{"compound": "amorphous Ga2O3", "system": "Ga atom (bonded to 5 O at 1.82 to 2.21 Å), defect-free, quenched sample 7", "method": "LAK on r²SCAN geometries", "remark": "such values missed their lab check; a learned potential made the glass; the sign means little, as η is near 1", "⁷¹Ga C_Q [MHz]": 15.8}
{"compound": "Ga-Zn-O in the amorphous phase (Ga:Zn at. ratio 5:1)", "system": "Ga atom (bonded to 5 O; to 4 O without the defect; 2.35 Å from the defect) at interstitial H (charge +1; as a hydroxyl; nearest metals Ga at 2.3 Å, Ga at 2.4 Å, Ga at 2.7 Å, Ga at 2.9 Å and Ga at 3.1 Å)", "method": "HSE06 on r²SCAN geometries", "remark": "such values missed their lab check; a learned potential made the glass", "⁷¹Ga C_Q [MHz]": -10.0}